r2SCAN+D4 gives trigonal TbGaI (P-3m1) a ΔE_f of -1.24 eV atom⁻¹.

r2SCAN+rVV10 predicts that CdGeO3 ilmenite (R-3) has a ΔE_f of -1.70 eV atom⁻¹.

r²SCAN predicts that BaMn2P2 (I4/mmm) has a ΔE_f of -1.05 eV atom⁻¹.

r2SCAN+rVV10 predicts that hexagonal PaAg2 (P6/mmm) (spin-unpolarized) has a ΔE_f of 0.10 eV atom⁻¹.

r²SCAN gives monoclinic Gd2ZrO5 (C2/c) a ΔE_f of -3.69 eV atom⁻¹.

r2SCAN+U gives triclinic Nd8Cr7IrO24 (P-1) a ΔE_f of -3.04 eV atom⁻¹.

r2SCAN+rVV10 predicts that CsAuTe (Pmma) has a ΔE_f of -0.79 eV atom⁻¹.

PBEsol predicts that tetragonal BaAl4 (I4/mmm) has a ΔE_f of -0.25 eV atom⁻¹. In the lab, BaAl4 (I4/mmm) shows a formation enthalpy of -28 kcal/mol (298 K).

r²SCAN predicts that monoclinic Hg2W2O7 (P2/c) has a ΔE_f of -1.79 eV atom⁻¹.

r²SCAN gives two-layer pseudowollastonite (CaSiO3) (C2/c) a ΔE_f of -3.26 eV atom⁻¹. When it is measured, the formation enthalpy is -1631.8 kJ/mol, or -3.3825 eV/atom (α, 298 K).

r2SCAN+rVV10 predicts that monoclinic HgIn4Te2Se (P2/m) has a ΔE_f of -0.34 eV atom⁻¹.

HSE06 predicts that CsBiO2 (C2/c) has a ΔE_f of -1.28 eV atom⁻¹.

r²SCAN gives MoPd7 (I4/mmm) a ΔE_f of -0.06 eV atom⁻¹.

r2SCAN+rVV10 predicts that tetragonal Be2TeSe (P-4m2) has a ΔE_f of -0.66 eV atom⁻¹.

HSE06 predicts that rhombohedral Y3BiO6 (R-3) has a ΔE_f of -2.98 eV atom⁻¹.

r²SCAN predicts that ScMg2Ni (I4/mmm) has a ΔE_f of -0.19 eV atom⁻¹.

r²SCAN predicts that KAu4Sn2 (I4/mcm) has a ΔE_f of -0.23 eV atom⁻¹.

r2SCAN+rVV10 predicts that Bi4In16OTe12 (Pm) (no spin) has a ΔE_f of -0.32 eV atom⁻¹.

r2SCAN+rVV10 predicts that stannite Ag2CdGeSe4 (I-42m) has a ΔE_f of -0.34 eV atom⁻¹.

r²SCAN gives rhombohedral Ga2Ti5N3 (R-3m) a ΔE_f of -1.44 eV atom⁻¹.

r2SCAN+rVV10 predicts that orthorhombic Ag2PbTeS2 (Imm2) has a ΔE_f of -0.10 eV atom⁻¹.

r²SCAN gives rhombohedral Zr3TiC2 (R3m) a ΔE_f of -0.69 eV atom⁻¹.

r²SCAN predicts that hexagonal LaAu3Sn2 (P6/mmm) has a ΔE_f of -0.35 eV atom⁻¹.

HSE06 gives MgFeGaO4 (Imma) a ΔE_f of -2.15 eV atom⁻¹.